Simulation summary

LiF(100), ligand transfer F* + SiHCl(CH3)2 → Cl* + SiHF(CH3)2, which hands Cl to a top Li atom (originally bonded to 5 F), 1.18 nm² cell; r²SCAN+rVV10 (remark: not checked against measurements); E_ads of the reactant prior to reaction (more negative = stronger binding): -0.37 eV; reaction energy from the separated reactants to the adsorbed products, before desorption: 0.48 eV; reaction energy with the surface in its lowest-energy configuration found, separated reactants to separated products: -0.10 eV